Q: What does r2SCAN+rVV10 give for pyridine adsorbed on W(110), with half a layer of O in threefold hollows (2×1) (coverage 0.88 × 10¹⁴ cm⁻², molecular state)?
A: The length of the shortest adsorbate-to-surface N-W bond is 2.30 Å and the largest change in carbon-nitrogen bond length on adsorption is 0.016 Å.

Q: What does r2SCAN+rVV10 give for clean monoclinic WO3(001) substrate after NH3 adsorption (coverage 0.92 × 10¹⁴ cm⁻², molecular state)?
A: The length of the shortest adsorbate-to-surface N-W bond is 2.33 Å, the d_min(H···O) for N-H···O hydrogen bonds donated by the adsorbate is 2.12 Å and the largest change in nitrogen-hydrogen bond length on adsorption is 0.007 Å.